A Ti<sub>Hf</sub>-O<sub>i</sub> pair in o-HfO<sub>2</sub> (space group Pca2<sub>1</sub>, #29) was studied in HSE06 hybrid DFT (remark: Ti_Hf–O_i(-6) may not be converged), where its net spin moment (charge -6) equals 2 μB.